[PBE+D3] zinc-blende gallium antimonide: empirical Vickers hardness estimate = 4.569 GPa, aggregate compressional wave velocity V_P = 4.056 km s⁻¹, aggregate shear-wave velocity V_S = 2.374 km s⁻¹, Debye characteristic temperature from elastic data = 253.3 K [experiment: microindentation hardness = 469 kgf/mm², longitudinal speed of sound = 4.3 km/s, transverse speed of sound = 2.52 km/s, Debye temperature = 266 K]
[GGA-PBE] Sr₂LaNbO₆ (Amm2): cell volume per atom = 18.4 Å^3/atom